- In_Cd-doped wurtzite CdS (P63mc, 6.25% of Cd sites, 1.2×10²¹ cm⁻³), neutral dopant repeated periodically, cell clamped at the dopant-free r2SCAN+rVV10 lattice, SO coupling ignored: HSE06 on r2SCAN geometries (remark: this method missed its lab check; the mass is rough, as the band is strongly mixed) electron optical mass 0.498 m₀, plasma energy Ep without background dielectric screening 1.86 eV